Computed values

[HSE] (001)-oriented CoNi₂Sn₄ surface (#12), 10.0 Å thick film: calculated E_gap = 0.0 eV
[r²SCAN] (110)-oriented ScTi₂Co₃ surface (#123), 8.4 Å thick film (remark: doubtful): calculated E_gap = 0.0 eV
[r²SCAN] (101̄0)-oriented NiAgCu₄ surface (#164), 6.7 Å thick film: calculated E_gap = 0.0 eV
[HSE] TiMn₂O₆ (#162) (remark: not the ground state): calculated E_gap = 2.6 eV
[HSE] (101)-oriented Ta₂Ru₃Al surface (#123), 8.8 Å thick film: calculated E_gap = 0.0 eV
[HSE] CaYPt₂ (#123): calculated E_gap = 0.0 eV
[HSE] RuP3 (P-1), (001) surface, 3.6 Å film: calculated E_gap = 0.0 eV
[HSE] PtNi2CuAl4 (P4mm), (110) surface, 8.2 Å film: calculated E_gap = 0.0 eV
[SCAN+rVV10] (112̄0)-oriented InAl₃As₃Sb surface (#160), 6.3 Å thick film: calculated E_gap = 0.5 eV
[r²SCAN] KLi₇O₄ (#215): calculated E_gap = 4.6 eV
[r2SCAN+rVV10] Zr₂Sn₂S₇Se (#6): calculated E_gap = 0.3 eV
[HISS] AgSn2As3 (Cc), (010) surface, 19.2 Å film: calculated E_gap = 0.2 eV